Calculated properties

* Cu3Au-type Ni3Pt, Bi(Ni), 1 in every 24 substituted: PBEsol substitution energy 1.19 eV
* Cu2InAlO4 [Pmma], Mg substituting for Cu (site 1 of 2), 1 in 8: LDA substitution energy -1.14 eV